{"compound": "MoCl5/Si(100) adsorption system, bare p(2×2) substrate with buckled dimers", "system": "molecular adsorption, coverage 0.85 nm⁻²", "method": "ωB97M-V//r2SCAN+rVV10", "remark": "the same calculation in r2SCAN+rVV10 missed its lab check; at best metastable, as a reacted form is lower in r2SCAN+rVV10", "binding energy to the surface (negative if bound) [eV]": -5.42}
{"compound": "m-Hf0.5Zr0.5O2 (-111) slab in vacuum (P21/c, 6 cation layers)", "system": "Hf and Zr in alternate planes, bare, doped with 1 La for Hf and 1 interstitial H per 44 Å² cell, dopants in the second cation layer", "method": "r2SCAN on r2SCAN+rVV10 geometries", "remark": "not checked against measurements", "dopant solution energy (H2O and hexagonal La2O3 consumed, monoclinic HfO2 formed) [eV per La]": 0.887, "doping-induced change in the vacuum level difference (dopant-side surface minus opposite surface) [eV]": 0.59}
{"compound": "beta-silicon nitride", "system": "Si-on-N antisite next to an O substitutional on N, charge -1, C1 symmetry, atom: the defect's O, with 2 Si as neighbours", "method": "HSE06 at r2SCAN's lattice", "largest wavenumber from the one-atom partial Hessian (rest of the lattice frozen) [cm-1]": 978}
{"compound": "an adlayer of SiCl on Si-terminated Mo3Si(110)", "system": "1.35 nm² cell", "method": "optB88-vdW//rev-vdW-DF2", "remark": "not checked against measurements; at best metastable in rev-vdW-DF2; lies above a mixture of thinner and denser layers in rev-vdW-DF2", "coverage-dependent average formation energy per adsorbate, θ = 10.3 nm⁻², relative to SiH4, HCl and H2 in the gas phase [eV]": -1.01, "coverage-dependent average formation energy per adsorbate, θ = 11.1 nm⁻², relative to SiH4, HCl and H2 in the gas phase [eV]": -0.86}
{"compound": "MoP", "space_group": "P-6m2", "system": "free-standing 1.75 nm thick (0001) film, 11 atomic layers, both faces Mo-terminated, with 5.5 O atoms/nm² adsorbed in an ordered layer on the top face, 300 K, current along [11-20]", "method": "PBEsol on rescaled r2SCAN geometries", "remark": "not checked against measurements", "ballistic conductance per unit width [G₀/nm]": 11.9, "Sharvin conductance per unit area [×10¹⁵ S/m²]": 0.529, "ballistic conductance per unit area normalised by its bulk value": 0.842, "conductivity normalised by its bulk value at the same constant τ": 0.518, "fraction of the adsorbate-free film's ballistic conductance along the same lattice direction": 0.848}
{"compound": "atomic Al adsorbed on Al-terminated Al3Ti(110)", "system": "lateral cell area: 1.4 nm²", "method": "rev-vdW-DF2", "work function at a coverage of 6.4 per nm² [eV]": 4.42, "q_Bader per adsorbate (average, 6.4 nm⁻²) [e]": -0.02, "work function at a coverage of 17.1 per nm² [eV]": 4.32, "q_Bader per adsorbate (average, 17.1 nm⁻²) [e]": 0.00}
{"compound": "a-HfO2 with an OH site density of 6.7 sites/nm²", "system": "reaction C3H7Cl2Si* + H2O → C3H8Cl2OSi + H* at a full inhibitor layer of trichloro(propyl)silane (bound by Si(nPr)Cl3 + H* → SiC3H7Cl2* + HCl; 2.5 per nm²), slab cell with a surface area of 1.19 nm²", "method": "rev-vdW-DF2//r2SCAN+rVV10", "remark": "r2SCAN+rVV10 missed its lab check on layers' densities and losses; a higher saddle may lie on the way; a lower path may exist; one patch of a glass that a learned potential made; other bonds change too", "transition-state energy relative to the adsorbed state [eV]": 1.48, "apparent barrier (transition state vs. separated reactants) [eV]": 0.84}
{"compound": "rutile TiO2", "space_group": "P42/mnm", "system": "Al on Ti's site, charge 0, spin 1/2, about C1 symmetry, nucleus: O with 2 Ti at 1.92 to 1.94 Å and 1 Al at 1.94 Å, 2.7 Å from the atom with the most spin", "method": "hybrid DFT (HSE06)", "a_iso(¹⁷O) [MHz]": -5.74, "uniaxial hyperfine constant b of the oxygen-17 nucleus (A∥ = a + 2b) [MHz]": -4.14, "net unpaired spin inside the atomic Voronoi polyhedron [electrons]": 0.022, "s-orbital spin population in the atom's PAW sphere [electrons]": 0.001, "local p-channel spin population (PAW-sphere projection) [electrons]": 0.020}